## excess Fe atom dissolved in methylated organosilicate (SiCOH), one –CH3 per Si, total cell charge -1, mean over cells of the lowest-energy site
r²SCAN results
remark: the glass is a bond-switching model
Bader effective charge of Fe, positive for electron loss: 0.45 e
total spin magnetic moment: 3 μB